Simulation summary

Calculations on Cs [Fm-3m] (r2SCAN structure) with LAK + Boltzmann transport with a constant mean free path (remark: not checked against measurements) yield a [ρ(B) − ρ(0)]/ρ(0) (orbital, B ⊥ J, mean of three axes, Bλ = 100 T nm) of 0.025 %, a [ρ(B) − ρ(0)]/ρ(0) (orbital, B ⊥ J, mean of three axes, Bλ = 1000 T nm) of 0.70 %, an ordinary (orbital) longitudinal magnetoresistance averaged over three axes at a field–mean-free-path product of 100 T nm of 0.031 % and an ordinary (orbital) longitudinal magnetoresistance averaged over three axes at a field–mean-free-path product of 1000 T nm of 0.81 %.